With r²SCAN, we obtain for Pt2TaSi3 (#26) a volume of 15.3 Å³/atom.
Calculations on Ga2PdY (#65) with PET-OMAD-S (machine-learned potential) yield a volume of 19.0 Å³/atom.
Calculations on C15 CuBe2 (at 9 GPa) with GGA-PBE yield a volume of 8.5 Å³/atom.
With GGA-PBE, we obtain for AuGaSeTe (P3m1) (at 2 GPa) a volume of 27.9 Å³/atom.
With GGA-PBEsol, we obtain for a two-dimensional structure of ZrTe2 (uniaxial strain of +1% parallel to the shortest primitive vector, no Poisson relaxation) a work function of 4.96 eV.
With EAM (force field), we obtain for B2 CoAl (Pm-3m) (+1.5% uniaxial strain along [111]) an energy relative to the unstrained cell of 2.240 meV/atom and a uniaxial stress, positive in tension of 4.287 GPa.
With LDA, we obtain for YLa (#160) (at 4 GPa) a density of states within about 0.2 eV of the Fermi level of 1.274 states/eV per atom and an enthalpy relative to the P-6m2 structure of -54.07 meV/atom.
Calculations on CaCoSi2O6 (C2/c) (-2% uniaxial strain along [010]) with GGA-PBEsol yield a magnetic moment of 0.30 μB/atom.
With RPBE, we obtain for WTa3C4 (#15) a density of states within about 0.4 eV of the Fermi level of 0.317 states/eV per atom.
With HSEsol, we obtain for Li7NbO6 (R3) a calculated smallest direct gap of 5.481 eV.
With GGA-PBEsol, we obtain for KAlF4 (Cmmm) a calculated band gap of 6.65 eV.
Calculations on PdCo2HfSi4 (#6) ((010) plane strained biaxially by -2.25%) with r²SCAN yield a calculated band gap of 0.00 eV.